{"compound": "RbSrCl3", "space_group": "Cmcm", "method": "DFT (PBE)", "polycrystalline shear modulus in the Voigt-Reuss-Hill approximation [GPa]": 7.40, "E_VRH [GPa]": 19.52, "highest Γ-point phonon frequency of the simulation cell [cm^-1]": 214.2, "isotropic Poisson ratio (VRH)": 0.320, "v_L (polycrystal) [km s⁻¹]": 3.170, "transverse wave speed c_T in a polycrystalline solid [km s⁻¹]": 1.632}